First-principles data

amorphous InGaZnO4 of low density (5.53 g/cm³), nearest metal to an H on metal at an O vacancy holding one H (charge -1; with two electrons trapped on metals) by LAK on r2SCAN geometries (remark: such values missed their lab check; a learned potential made the glass; most sites may ionize in a larger cell; some sites include a lasting rearrangement of the glass; most sites are probably less stable than at charge +1) → magnitude of the ⁶⁷Zn quadrupole coupling constant C_Q, averaged over 8 sites where the metal is Zn 26.2 MHz, ⁶⁷Zn NMR quadrupolar coupling magnitude abs(C_Q), lowest of 8 Zn sites 14.0 MHz, largest absolute ⁶⁷Zn quadrupole coupling constant C_Q among 8 sites occupied by Zn 46.8 MHz, site-to-site variation in the absolute ⁶⁷Zn quadrupole coupling constant C_Q (1σ, 8 zinc sites) 11.2 MHz
amorphous InZnO_x (In/Zn = 1/2), metal with a share of the trapped electrons at an O vacancy (charge 0) by HSE06 on r2SCAN geometries (remark: such values missed their lab check; a learned potential made the glass; some sites may ionize in a larger cell; some sites aren't minima in HSE06; some sites include a lasting rearrangement of the glass) → magnitude of the ⁶⁷Zn quadrupole coupling constant C_Q, averaged over 23 sites where the metal is Zn 24.6 MHz, ⁶⁷Zn NMR quadrupolar coupling magnitude abs(C_Q), lowest of 23 Zn sites 5.8 MHz, largest absolute ⁶⁷Zn quadrupole coupling constant C_Q among 23 sites occupied by Zn 55.4 MHz, site-to-site variation in the absolute ⁶⁷Zn quadrupole coupling constant C_Q (1σ, 23 zinc sites) 14.3 MHz, average absolute quadrupolar coupling constant C_Q of Zn-67, 3 sites bonded to 2 O 42.4 MHz, average absolute quadrupolar coupling constant C_Q of Zn-67, 19 sites bonded to 3 O 21.4 MHz
amorphous In-Ga-Zn oxide (In:Ga:Zn = 1:3:6), nearest metal to an H on metal at an O vacancy holding two H (charge 0) by LAK on r2SCAN geometries (remark: such values missed their lab check; a learned potential made the glass) → magnitude of the ⁶⁷Zn quadrupole coupling constant C_Q, averaged over 7 sites where the metal is Zn 30.6 MHz, ⁶⁷Zn NMR quadrupolar coupling magnitude abs(C_Q), lowest of 7 Zn sites 13.6 MHz, largest absolute ⁶⁷Zn quadrupole coupling constant C_Q among 7 sites occupied by Zn 45.8 MHz, site-to-site variation in the absolute ⁶⁷Zn quadrupole coupling constant C_Q (1σ, 7 zinc sites) 11.3 MHz
amorphous multicomponent oxide with In, Ga and Zn cations in a mole ratio of 5:1:6, nearest metal to an H on metal at an O vacancy holding two H (charge 0) by LAK on r2SCAN geometries (remark: such values missed their lab check; a learned potential made the glass; some sites include a lasting rearrangement of the glass) → magnitude of the ⁶⁷Zn quadrupole coupling constant C_Q, averaged over 6 sites where the metal is Zn 18.6 MHz, ⁶⁷Zn NMR quadrupolar coupling magnitude abs(C_Q), lowest of 6 Zn sites 5.5 MHz, largest absolute ⁶⁷Zn quadrupole coupling constant C_Q among 6 sites occupied by Zn 33.9 MHz, site-to-site variation in the absolute ⁶⁷Zn quadrupole coupling constant C_Q (1σ, 6 zinc sites) 9.7 MHz, average absolute quadrupolar coupling constant C_Q of Zn-67, 3 sites bonded to 3 O and 1 H 21.0 MHz, average absolute quadrupolar coupling constant C_Q of Zn-67, 3 sites bonded to 4 O and 1 H 16.2 MHz
amorphous multicomponent oxide with In, Ga and Zn cations in a mole ratio of 3:2:1, metal atom (of those within 4 Å) whose 1s level changes most at an O vacancy (charge +2) by DFT-r2SCAN (remark: such values missed their lab check; a learned potential made the glass; most sites include a lasting rearrangement of the glass) → magnitude of the ⁶⁷Zn quadrupole coupling constant C_Q, averaged over 9 sites where the metal is Zn 39.6 MHz, ⁶⁷Zn NMR quadrupolar coupling magnitude abs(C_Q), lowest of 9 Zn sites 19.3 MHz, largest absolute ⁶⁷Zn quadrupole coupling constant C_Q among 9 sites occupied by Zn 49.5 MHz, site-to-site variation in the absolute ⁶⁷Zn quadrupole coupling constant C_Q (1σ, 9 zinc sites) 11.7 MHz, average absolute quadrupolar coupling constant C_Q of Zn-67, 4 sites bonded to 3 O 47.7 MHz, average absolute quadrupolar coupling constant C_Q of Zn-67, 4 sites bonded to 4 O 36.6 MHz
amorphous InZnO_x (In/Zn = 2/1), nearest metal to an H on metal at an O vacancy holding two H (charge 0) by DFT-r2SCAN (remark: such values missed their lab check; a learned potential made the glass; some sites include a lasting rearrangement of the glass) → magnitude of the ⁶⁷Zn quadrupole coupling constant C_Q, averaged over 4 sites where the metal is Zn 24.2 MHz, ⁶⁷Zn NMR quadrupolar coupling magnitude abs(C_Q), lowest of 4 Zn sites 16.3 MHz, largest absolute ⁶⁷Zn quadrupole coupling constant C_Q among 4 sites occupied by Zn 31.1 MHz, site-to-site variation in the absolute ⁶⁷Zn quadrupole coupling constant C_Q (1σ, 4 zinc sites) 7.0 MHz
amorphous multicomponent oxide with In, Ga and Zn cations in a mole ratio of 2:3:1, nearest metal to an H on metal at an O vacancy holding one H (charge -1; with two electrons trapped on metals) by LAK on r2SCAN geometries (remark: such values missed their lab check; a learned potential made the glass; some sites may ionize in a larger cell; some sites include a lasting rearrangement of the glass; most sites are probably less stable than at charge +1) → magnitude of the ⁶⁷Zn quadrupole coupling constant C_Q, averaged over 4 sites where the metal is Zn 30.8 MHz, ⁶⁷Zn NMR quadrupolar coupling magnitude abs(C_Q), lowest of 4 Zn sites 18.1 MHz, largest absolute ⁶⁷Zn quadrupole coupling constant C_Q among 4 sites occupied by Zn 49.7 MHz, site-to-site variation in the absolute ⁶⁷Zn quadrupole coupling constant C_Q (1σ, 4 zinc sites) 15.5 MHz